DFT results

We ran transition-state theory on r2SCAN+rVV10 on the reaction O-H* + Ru(acac)2(CO)2 → O-Ru(acac)(CO)2* + Hacac (Ru(acac)2(CO)2 = bis(acetylacetonato)dicarbonylruthenium) at a full inhibitor layer of (dimethylamino)trimethylsilane (bound by SiMe3(NMe2) + H* → SiC3H9* + C2H7N; 0.7 per nm²) on methylated amorphous SiO2 (a model of SiOCH), with 2.8 Si-CH3 and 1.4 OH per nm² (1.45 nm² cell, gas at 10 Pa) (remark: not checked against measurements; one patch of a glass that a learned potential made; the slab may have a lower form; with estimated vibrations) and found that its Arrhenius activation energy for product desorption into the gas phase at 250 °C is 1.17 eV, its log10 of the attempt frequency for desorption of the volatile product in s⁻¹ at 250 °C is 18.8 and its log10 k in s⁻¹ for the product desorption step at 250 °C is 7.5.
We ran transition-state theory on optB88-vdW//r2SCAN+rVV10 on the reaction Hf(NMe2)4 → Hf(NMe2)3* + NMe2* (Hf(NMe2)4 = tetrakis(dimethylamido)hafnium) at a full inhibitor layer of acetylacetone (enol) (bound by Hacac → C5H7O2* + ½ H2; 3.3 per nm²) on pristine Mo(110) (1.54 nm² slab cell, gas phase at 10 Pa) (remark: not checked against measurements; from a constrained structure, not a true saddle; the inhibitors move aside, over an unknown barrier; with estimated vibrations) and found that its log10 of the first-order rate constant for reaction of the adsorbed species, in s⁻¹, at 250 °C is -39.0.